Simulation summary

r2SCAN + T-matrix gives Pd_C in 4H-carborundum (4H, hexagonal carbon site, neutral charge state) (remark: not checked against measurements) a lowest resonant phonon-scattering frequency, sharp or broad, from the scattering phase shifts of 3.5 THz.
r2SCAN + T-matrix gives Cu_Si in elemental silicon (net charge -1 e) (remark: not checked against measurements; rough, as its electronic state depends on the k-points; sensitive to a small gap between the defect's levels) a lowest resonant phonon-scattering frequency, sharp or broad, from the scattering phase shifts of 2.5 THz.